Calculated properties

PET-OMat-S (machine-learned potential) run on TiZr₂MoN₄ (space group P3m1) finished: elastic constant C44 = 109.7 GPa, Poisson's ratio (Hill average) = 0.276, longitudinal speed of sound in a polycrystal = 7.736 km/s, transverse speed of sound in a polycrystal = 4.306 km/s, elastic Debye temperature = 637.9 K
PET-OMAD-S (machine-learned potential) run on Sc₃CuIn₂Al₃ (space group P-62m) finished: elastic constant C44 = 69.07 GPa, Poisson's ratio (Hill average) = 0.259, longitudinal speed of sound in a polycrystal = 5.372 km/s, transverse speed of sound in a polycrystal = 3.064 km/s, elastic Debye temperature = 381.2 K
PET-OMat-S (machine-learned potential) run on Na₂ZrAs₂ (space group P-3m1) finished: elastic constant C44 = 30.09 GPa, Poisson's ratio (Hill average) = 0.214, longitudinal speed of sound in a polycrystal = 3.854 km/s, transverse speed of sound in a polycrystal = 2.324 km/s, elastic Debye temperature = 266.6 K
PET-MAD-S 1.6 (machine-learned potential) run on NbRu5Si4 (space group P4/mmm) finished: elastic constant C44 = 83.69 GPa, Poisson's ratio (Hill average) = 0.304, longitudinal speed of sound in a polycrystal = 6.275 km/s, transverse speed of sound in a polycrystal = 3.327 km/s, elastic Debye temperature = 470.3 K
Stillinger-Weber (force field) run on Hg₂Zn₃S₅ (space group R3m) finished: elastic constant C44 = 22.36 GPa, Poisson's ratio (Hill average) = 0.356, longitudinal speed of sound in a polycrystal = 4.638 km/s, transverse speed of sound in a polycrystal = 2.195 km/s, elastic Debye temperature = 263.2 K
MACE-MPA-0 (machine-learned potential) run on ScZrCuZn (space group P4mm) finished: elastic constant C44 = 56.89 GPa, Poisson's ratio (Hill average) = 0.293, longitudinal speed of sound in a polycrystal = 4.743 km/s, transverse speed of sound in a polycrystal = 2.564 km/s, elastic Debye temperature = 325.8 K
SevenNet-l3i5 (machine-learned potential) run on NaBSiS₄ (space group I-4) finished: elastic constant C44 = 21.20 GPa, Poisson's ratio (Hill average) = 0.308, longitudinal speed of sound in a polycrystal = 5.481 km/s, transverse speed of sound in a polycrystal = 2.887 km/s, elastic Debye temperature = 351.7 K
PET-MAD-S 1.6 (machine-learned potential) run on Sc₃Al₂GaN₆ (space group P3m1) finished: elastic constant C44 = 66.22 GPa, Poisson's ratio (Hill average) = 0.325, longitudinal speed of sound in a polycrystal = 8.127 km/s, transverse speed of sound in a polycrystal = 4.139 km/s, elastic Debye temperature = 594.3 K
DFT (PBEsol) run on CdHgSSe (space group P3m1) finished: elastic constant C44 = 13.05 GPa, Poisson's ratio (Hill average) = 0.375, longitudinal speed of sound in a polycrystal = 3.388 km/s, transverse speed of sound in a polycrystal = 1.515 km/s, elastic Debye temperature = 170.2 K
PET-OMAD-S (machine-learned potential) run on Sc₂Te₃ (space group R-3c) finished: elastic constant C44 = 31.45 GPa, Poisson's ratio (Hill average) = 0.276, longitudinal speed of sound in a polycrystal = 3.820 km/s, transverse speed of sound in a polycrystal = 2.125 km/s, elastic Debye temperature = 228.6 K
N12 run on TiTa₂Mo (space group P4/mmm) finished: elastic constant C44 = -10.29 GPa
PET-OMat-S (machine-learned potential) run on Mo₂RuNi (space group P4/mmm) finished: elastic constant C44 = 159.2 GPa, Poisson's ratio (Hill average) = 0.313, longitudinal speed of sound in a polycrystal = 6.219 km/s, transverse speed of sound in a polycrystal = 3.243 km/s, elastic Debye temperature = 449.1 K